Calculated properties

Within AM05, Ti2AuNiCu2In2 (P-4m2) is found to have a density of states within about 0.2 eV of the Fermi energy of 0.332 states/eV per atom.